r²SCAN gives Li substituting for Hf at the I2 intrinsic stacking fault on (0001) in Hf (space group P6_3/mmc, #194) a distance from Li to its nearest atom (on the site nearest the fault plane) of 3.171 Å, a distance from Li to its nearest atom (far from the fault) of 3.115 Å and a relaxation volume (far from the fault) of -4.8 Å³.
HSE06 on r²SCAN geometries gives an O atom (bonded to 3 Ga at 1.88 to 1.99 Å) in amorphous Ga2O3 (defect-free, quenched sample 3) (remark: such values missed their lab check; a learned potential made the glass) a quadrupole coupling C_Q of ¹⁷O of 6.56 MHz.
BEEF-vdW on rescaled rev-vdW-DF2 geometries gives Zn substituting for one Mo atom at a depth of 4.1 Å in Si-terminated Mo3Si(110) (remark: the same calculation in rev-vdW-DF2 missed its lab check on pure metals) a substitution energy (Zn taken from solid Zn, Mo returned to solid Mo) of 1.70 eV.
DD-PBE0 on HSE06 geometries predicts that a complex of a Ge-on-Ga substitution and a missing Ga atom in α-GaN (charge 0, spin 1, about C1 symmetry, nucleus: Ga with 4 N at 1.92 to 1.95 Å, 1.92 Å from the atom with the most spin, the higher in isotropic coupling's size of 2 such) (remark: the isotropic part lacks core polarization) has an isotropic ⁶⁹Ga hyperfine coupling a of -49.5 MHz and an axial ⁶⁹Ga hyperfine coupling b (A∥ = a + 2b) of 0.54 MHz.
r²SCAN with semicore states predicts that an O atom (bonded to 4 In at 2.10 to 2.46 Å) in amorphous InZnO_x (In/Zn = 5/1) (non-defective cell, melt-quench realization 2) (remark: such values missed their lab check; a learned potential made the glass) has a quadrupole coupling C_Q of ¹⁷O of -1.85 MHz.
r²SCAN+rVV10 gives a top Al atom (originally bonded to 3 O) carrying 3 Cl (the surface has 3 H on its O atoms) on bare α-Al2O3(0001) (1.37 nm² cell) a Bader charge of the Al atom of 2.55 e, a total Bader charge of the ligands of -2.52 e, an outward displacement of the Al atom of 1.10 Å, a length of the Al atom's shortest bond to the surface of 1.87 Å and a number of the Al atom's remaining bonds to the surface of 3.
r²SCAN+rVV10 predicts that Pd6 cluster on Co(0001) (lowest-energy structure found, unreacted with the surface) (remark: this method missed its lab check; a larger cell may hold a lower, longer shape; this method wrongly makes the bulk metal magnetic) has an energy per atom relative to the bulk metal of 0.08 eV.
PBEsol predicts that a random distribution of C on the N sublattice of tantalum nitride (TaN) (space group P-6m2, #187) (2.9 defects per 100 lattice sites, i.e. 6% of the N sublattice) has a root-mean-square displacement of the atoms from their lattice sites of 0.01 Å and a largest principal strain against the perfect crystal at equal volume (in any cell, uncertain by up to 2 points) of 0.2 %.
r²SCAN+rVV10 gives a top Hf atom (originally bonded to already come out onto the surface, 6.3 Å from its site, and has 6 F) carrying 2 NMe2 (the surface has 2 F fewer) on HfO2(-111) (monoclinic, fluorinated surface, 18.3 F/nm²) (after surface restructuring, in a cell of 1.31 nm²) (remark: the surface has many rebuilt forms, and lower ones may exist; the surface is metastable, as it has a lower form) a Bader charge of the Hf atom of 2.62 e, a total Bader charge of the ligands of -1.04 e, an outward displacement of the Hf atom of 0.05 Å, a length of the Hf atom's shortest bond to the surface of 2.21 Å and a number of the Hf atom's remaining bonds to the surface of 3.
LDA gives an antiparallel bilayer of PtS2 sliding from AbC AcB to AbC BaC stacking (under a vertical pressure of 2 GPa, sites lettered from the bottom, anions in capitals) (remark: not checked against measurements) a 2D elastic constant C11 of one layer of 89.9 N/m and a 2D elastic constant C12 of one layer of 24.9 N/m.
PBEsol on rescaled r²SCAN geometries predicts that a freestanding 0.43 nm thick membrane with (111) surface orientation, made of Ir-Al compound IrAl (space group Pm-3m, #221) (thickness 5 atomic layers, two Al-terminated surfaces, T = 300 K, I ∥ [10-1]) (remark: not checked against measurements) has a ballistic conductance per width (Fermi level shifted by -0.2 eV) of 5.01 G₀/nm, a ballistic conductance per width (Fermi level shifted by -0.1 eV) of 4.88 G₀/nm, a ballistic conductance per width (Fermi level shifted by +0.1 eV) of 3.05 G₀/nm and a ballistic conductance per width (Fermi level shifted by +0.2 eV) of 2.99 G₀/nm.
PBEsol predicts that diffusion of Rh-site W via Rh vacancies in Rh (space group Fm-3m, #225) (path: the lowest for long-range travel) (remark: a rival form or path lies close; this method missed its lab check) has a migration barrier at a hydrostatic volume change of -1.5% of 2.351 eV, a migration barrier at a hydrostatic volume change of +1.5% of 2.244 eV, a migration barrier at -2% biaxial strain in the (111) plane in the most favourable orientation of 2.342 eV, a migration barrier at +2% biaxial strain in the (111) plane in the most favourable orientation of 2.153 eV, a migration barrier at -1% strain under uniaxial stress along [100] in the most favourable orientation of 2.251 eV and a migration barrier at +1% strain under uniaxial stress along [100] in the most favourable orientation of 2.175 eV.
LDA on r²SCAN+rVV10 geometries gives a shorted capacitor of wurtzite Al0.67Sc0.33N (0001) between Ti-ended TiN(111) electrodes (8 cation planes thick, ordered alloy with zigzag chains of the rarer cation, rock-salt TiN strained to fit the film, abrupt single-domain model, with 1/3 N removed for each outermost cation at its top interface, polarized toward the top interface) (remark: the same calculation in HSE06 missed its lab check; the electrode is strained by up to 5.6%) an electron barrier (interface that the polarization points away from) of 0.45 eV, an electron barrier (interface that the polarization points toward) of 0.35 eV, a hole barrier (interface that the polarization points away from) of 2.30 eV and a hole barrier (interface that the polarization points toward) of 2.40 eV.
r²SCAN+rVV10 predicts that the reaction C5H14NSi* + H2O → SiMe3(NMe2) + OH* at a full inhibitor layer of (dimethylamino)trimethylsilane (bound by SiMe3(NMe2) → SiC5H14N* + ½ H2; 2.0 per nm²) on bare (110) face of molybdenum (lateral cell area: 1.54 nm²) (remark: this method missed its lab check on layers' densities and losses; includes a rearrangement of the surface) has an activation barrier (from the adsorbed state) of 0.58 eV.
a mean-field microkinetic model on RPBE//rev-vdW-DF2 (worse than guessing on published processes) predicts that thermal ALD of CoSi on Co/Si-terminated CoSi(100) from CoCp(CO)2, then Si3H8 (doses: 10 Pa for 2 s then 100 Pa for 10 s, with 5 s purges) (remark: this model missed its lab check; growth from the precursor alone may be false; the model has no sink for the precursor's carbon, so any that stays limits growth; no growth of CoSi, with solid C favoured; that may be false, as this functional puts deposition too far uphill) has a net Co growth per cycle (200 °C) of 0.00 atoms/nm², a net Si growth per cycle (200 °C) of 0.00 atoms/nm², a net Co growth per cycle (300 °C) of 0.058 atoms/nm² and a net Si growth per cycle (300 °C) of 0.12 atoms/nm².
CCSD(T)//ωB97X-D3(BJ) predicts that SiH3O⁻ formation from AlH(OSiH3) by gas-phase DEA with loss of neutral AlH (remark: not checked against measurements) has a thermochemical threshold energy at 0 K of 1.08 eV.
RPBE gives P at the Σ9 (221)[1-10] symmetric tilt grain boundary in fcc Ir (one solute atom per 0.89 nm²) (remark: only its sign in r2SCAN was checked against measurements) a Rice-Wang change in the work of separation per solute atom (negative if embrittling) (solute left where the cleavage finds it) of -1.31 eV.
r²SCAN gives P42/mnm SnO2 containing 8.6×10²⁰ Ti atoms/cm³ in place of 3.12% of the Sn atoms (periodic array of neutral dopants, at the undoped r2SCAN lattice, site symmetry mmm) (remark: not checked against measurements) a mean nearest-neighbor distance of Ti of 1.990 Å, a shortest nearest-neighbor distance of Ti of 1.984 Å, a longest nearest-neighbor distance of Ti of 2.002 Å, a displacement of Ti from the lattice site of 0.00 Å and a mean nearest-neighbor distance of the replaced atom in the undoped host of 2.064 Å.
r²SCAN+rVV10 gives ZrO2:Zn (3.12 cat%) in the monoclinic P21/c phase with compensating V_O on 1.56% of sites (Zr31ZnO63 SQS supercell, one configuration, matched to the polar phase's (111) plane at +2% biaxial strain, own lowest-energy orientation) (remark: not checked against measurements) a shortest edge of the pseudocubic cell of 4.982 Å, a middle edge of the pseudocubic cell of 5.130 Å and a longest edge of the pseudocubic cell of 5.338 Å.
ωB97M-V//PBE0-D3(BJ) gives the gas-phase reaction ZnCl(NHtBu) → ZnCl + NHtBu (remark: not checked against measurements) a bond dissociation enthalpy at 298 K of 317.6 kJ/mol, a Gibbs energy of reaction at 298 K and 1 bar of 269 kJ/mol, a Gibbs energy of reaction at 500 K and 1 bar of 234 kJ/mol and a Gibbs energy of reaction at 700 K and 1 bar of 199 kJ/mol.
r²SCAN predicts that a regular In-O bond near the interface of amorphous Al2O3 on amorphous InGaZnO4 (3.3 Å into the amorphous InGaZnO4 from interface 2, total charge 0, reaction: In-O + HF → In-F + H-O) (remark: one path at one site in one model; not checked against measurements) has an energy of the final state relative to the neutral site alone and HF in the gas of -0.85 eV.
ωB97M-V gives the gas-phase reaction NiCl2 + H2 → NiHCl + HCl a magnitude of the transition state's imaginary frequency of 582 cm-1, a H-H distance in the transition state (breaking bond) of 1.362 Å, a Ni-Cl distance in the transition state (breaking bond) of 2.421 Å, a Cl-H distance in the transition state (forming bond) of 1.403 Å and a Ni-H distance in the transition state (forming bond) of 1.570 Å.
r²SCAN+rVV10 predicts that the reaction Ru(tmm)(CO)3 → Ru(tmm)(CO)2* + CO* (Ru(tmm)(CO)3 = tricarbonyl(trimethylenemethane)ruthenium) at a full inhibitor layer of aniline (bound by aniline → aniline*; 1.8 per nm²), less one molecule per cell, on bare (111) face of platinum (lateral cell area: 1.67 nm²) has a reacting Ru-C distance at the transition state of 2.70 Å, a reacting Ru-Pt distance at the transition state of 2.62 Å and a reacting C-Pt distance at the transition state of 1.86 Å.
r²SCAN-D4//ωB97X-D3(BJ) gives the electron-induced heterolysis BCl(NH2) → BCl⁺ + NH2⁻ in the gas phase (remark: not checked against measurements) a thermochemical threshold energy at 0 K of 13.34 eV.
DD-PBE0 + transition-state theory with r²SCAN prefactors gives interstitial H in amorphous Ga-Zn oxide (Ga:Zn = 1:2) (156-atom sample no. 3) (remark: a learned potential made the glass; the activation energy is too high, to judge by measurements) a log10 of the defect's diffusivity in cm²/s (charge +1, at 100 °C) of -20.1, a log10 of the defect's diffusivity in cm²/s (charge +1, at 200 °C) of -15.9, a log10 of the defect's diffusivity in cm²/s (charge +1, at 300 °C) of -13.2 and a log10 of the defect's diffusivity in cm²/s (charge +1, at 400 °C) of -11.3.
HISS gives an O-O dimer formed by self-trapped holes (peroxide, defect charge +2) in an amorphous oxide with cation ratio In:Ga:Zn = 3:2:1 (residing within a few Å of an O atom with states at the top of the valence band, original first shell: 1 Zn at 1.90 Å, 2 In at 2.08 and 2.10 Å) (remark: a learned potential made the glass; not checked against measurements, and a related check on crystals missed; one site in one model) a transition level below conduction band (+2/0) of 1.90 eV and a transition level above valence band (+2/0) of 1.47 eV.
rev-vdW-DF2 gives SiBr2CH3* → CH3* + SiBr2* on Si-terminated tetragonal MoSi2(112) (remark: this method missed its lab check) an activation barrier from the adsorbed reactant of 1.67 eV.
ωB97M-V//ωB97X-D3(BJ) gives gaseous SnMe2(SiH3) (name: dimethyl(silyl)tin) a Sn 5p share of the extra electron's orbital in the relaxed anion of 55 %, a Sn 5s share of the extra electron's orbital in the relaxed anion of 21 %, a H 1s share of the extra electron's orbital in the relaxed anion of 7 %, a C 2p share of the extra electron's orbital in the relaxed anion of 7 %, a Si 3p share of the extra electron's orbital in the relaxed anion of 5 % and a root-mean-square radius of the extra electron's orbital in the relaxed anion of 2.1 Å.
HSE06 gives an O vacancy near the Al2O3/As-terminated In0.5Ga0.5As(001) interface (5.2 Å into the amorphous Al2O3 from interface 1, the upper As-terminated (001) face of In0.5Ga0.5As against Al2O3, at a site bonded to 3 Al) (remark: one site in one model; the glass itself may hold the carrier; this method missed its lab check; includes rebonding) a mass-weighted displacement ΔQ between the charge states (+1/0) of 10.5 amu^½ Å.
rev-vdW-DF2 gives a bilayer of α-In2Se3 (fourfold side down) on α-In2Se3 (fourfold side up) in AcBbA CbBaC stacking (sites lettered from the bottom, anions in capitals) (remark: not checked against measurements; sensitive to the choice of valence shells) an energy relative to AcBbA BaAcB stacking of -10.55 meV per unit cell and an interlayer spacing between the facing atomic planes of 2.955 Å.
r²SCAN on r²SCAN+rVV10 geometries predicts that a surface O atom (bonded to H and 2 Hf; donating an H bond to O; 0.9 Å below the surface's top heavy atom; one of 4 alike) of aminated (001) surface of monoclinic HfO2 with 3.8 bridging NH2 and 3.8 bridging OH groups per nm² (remark: the surface is metastable, as it has a lower form) has a Bader charge of O (ground state) of -1.36 e and a Bader charge of O (with the core hole, counting its charge) of -0.83 e.
rev-vdW-DF2 with HSE06 band edges predicts that a Na-on-Si substitution in 4H-SiC (space group P6_3mc, #186) (Wyckoff 2a site with 4 C neighbours, mean distance 1.88 Å, chemical potentials set to the elemental phases) (remark: not converged with the cell's size; not checked against measurements) has a formation energy with Fermi level in mid gap of 7.08 eV and a most stable charge with Fermi level in mid gap of -1 e.